* F on O's site in amorphous In-Ga-Zn oxide (In:Ga:Zn = 5:1:6): r²SCAN (remark: a learned potential made the glass; not checked against measurements; the sites that gave a value needn't be typical) site-to-site spread (1σ) in the reaction energy of filling V_O from ½F2 (empty q = +2, filled q = +1, EF at the CBM) 0.41 eV
* N on O's site in amorphous Ga-Zn oxide (Ga:Zn = 1:5): DD-PBE0 (remark: a learned potential made the glass; not checked against measurements, and a related check on crystals missed) site-to-site spread (1σ) in the reaction energy of filling V_O from ½N2 (empty q = 0, filled q = -1, EF at the CBM) 0.49 eV, site-to-site spread (1σ) in the reaction energy of filling V_O from ½N2 (empty q = +2, filled q = -1, EF at the CBM) 0.87 eV
* F on O's site in amorphous In-Ga oxide (In:Ga = 3:1): HISS (remark: a learned potential made the glass; not checked against measurements) site-to-site spread (1σ) in the reaction energy of filling V_O from ½F2 (empty q = +2, filled q = +1, EF at the CBM) 0.45 eV
* chlorine-on-oxygen substitutional defect in amorphous indium-gallium-zinc oxide (In:Ga:Zn molar ratio of 4:2:3): HSE06 (remark: a learned potential made the glass; not checked against measurements) site-to-site spread (1σ) in the reaction energy of filling V_O from ½Cl2 (empty q = 0, filled q = +1, EF at the CBM) 0.20 eV, site-to-site spread (1σ) in the reaction energy of filling V_O from ½Cl2 (empty q = +2, filled q = +1, EF at the CBM) 0.39 eV
* one F atom replacing one O atom in a-Ga2O3: r²SCAN (remark: a learned potential made the glass; not checked against measurements) site-to-site spread (1σ) in the reaction energy of filling V_O from ½F2 (empty q = 0, filled q = +1, EF at the CBM) 0.33 eV, site-to-site spread (1σ) in the reaction energy of filling V_O from ½F2 (empty q = +2, filled q = +1, EF at the CBM) 0.59 eV
* N on O's site in amorphous In-Ga-Zn oxide (In:Ga:Zn = 2:1:3): r²SCAN (remark: a learned potential made the glass; not checked against measurements, and a related check on crystals missed; the sites that gave a value needn't be typical) site-to-site spread (1σ) in the reaction energy of filling V_O from ½N2 (empty q = 0, filled q = -1, EF at the CBM) 0.45 eV, site-to-site spread (1σ) in the reaction energy of filling V_O from ½N2 (empty q = +2, filled q = -1, EF at the CBM) 0.63 eV
* fluorine-on-oxygen substitutional defect in amorphous indium-gallium-zinc oxide (In:Ga:Zn molar ratio of 2:1:2): r²SCAN (remark: a learned potential made the glass; not checked against measurements) site-to-site spread (1σ) in the reaction energy of filling V_O from ½F2 (empty q = +2, filled q = +1, EF at the CBM) 0.46 eV
* N on O's site in amorphous In-Ga-Zn oxide (In:Ga:Zn = 1:1:2): HISS (remark: a learned potential made the glass; not checked against measurements, and a related check on crystals missed) site-to-site spread (1σ) in the reaction energy of filling V_O from ½N2 (empty q = 0, filled q = -1, EF at the CBM) 0.55 eV, site-to-site spread (1σ) in the reaction energy of filling V_O from ½N2 (empty q = +2, filled q = -1, EF at the CBM) 0.61 eV